Calculated properties

Calculations on Co2NiSi6 [No. 12] with DFT-PBEsol yield an electronic density of states near the Fermi level (within about 0.4 eV) of 0.234 states/eV per atom. With DFT-PBE, we obtain for Au on the Co site (next to 2 Co, 2 Pt and 6 Si) in Co2PtPdSi4 [No. 6] (1 in 8) an electronic density of states near the Fermi level (within about 0.4 eV) of 0.270 states/eV per atom. With DFT-r2SCAN, we obtain for Si2CGe [No. 160] an electronic density of states near the Fermi level (within about 0.4 eV) of 0.195 states/eV per atom. Calculations on As on the Ge site (next to 3 Ge and 1 Si) in ordered Ge2.5Si0.5C [No. 156] (1 in 20) with r²SCAN+rVV10 yield an electronic density of states near the Fermi level (within about 0.4 eV) of 0.152 states/eV per atom.